First-principles data

At the r2SCAN meta-GGA level, Ca7GeRu16O48 [P31m] shows a density of 5.03 g/cm³, a formation energy ΔEcp relative to the most competing phases of 49 meV atom⁻¹ and a cohesive energy Ec of 5.13 eV atom⁻¹. At the r²SCAN+rVV10 level, Rb2Ag2HfS4 [C222] shows a V/N of 26.8 Å³ per atom. At the r²SCAN+U level, Y3U2O10 [C2/m] shows a heat of formation of -3.75 eV atom⁻¹. At the r2SCAN meta-GGA level, Ca5Ir [Pnma] shows a magnetic moment of 0.00 Bohr magnetons per atom.